Q: What does r2SCAN+D4 give for an isolated sheet of In₂Ga₆Se₇S (Cm, no. 8) (2 layers) (remark: doubtful)?
A: The ionization potential is 5.8 eV.